Simulation summary

Formula & Symmetry & Case & Method & Result \\
\hline
Fe$_2$GeSi(010) surface & Pmn2$_1$ & 16.5 Å thick & PBEsol & computed band gap 0.00 eV \\
SnCSi$_6$(11$\bar{2}$0) surface & R3m & 7.5 Å thick & PBEsol+SOC & DOS within ~0.2 eV of E$_F$ 0.210 states/eV per atom \\